crystal	space group	method	result
Ta2WVS8	Pmm2	rVV10	bulk modulus 54 GPa
GaBiIn2S6	Cm	rVV10	hole mass (harmonic mean over directions) 0.840 m_e; highest zone-centre vibration of the computed cell 318.9 cm⁻¹